Calculated properties

| compound | system | functional | remark | result |
|---|---|---|---|---|
| 4H-silicon carbide | Al-B pair (Al_Si–B_C), 4H polytype, charge -1, spin 1/2, on the hexagonal site of Si and the quasi-cubic site of C, about Cs symmetry, nucleus: C with 4 Si at 1.87 to 1.91 Å, 2.98 Å from the atom with the most spin, mean of 2 alike | r2SCAN on HSE06 geometries | in a test radical the isotropic part was over 25% off the all-electron value | ¹³C Fermi contact term a 20.6 MHz; ¹³C anisotropic hyperfine parameter b (A∥ = a + 2b) 5.84 MHz |
| diamond (carbon) | substitutional Os (Os_C), charge -1, spin 1/2, about C3v symmetry, nucleus: C with 4 C at 1.50 to 1.56 Å and 1 Os at 2.49 Å, 2.49 Å from the atom with the most spin, mean of 3 alike | PBEsol on HSE06 geometries | - | ¹³C Fermi contact term a -6.71 MHz; ¹³C anisotropic hyperfine parameter b (A∥ = a + 2b) -0.85 MHz; integrated spin magnetization in the atom's Voronoi volume 0.015 electrons |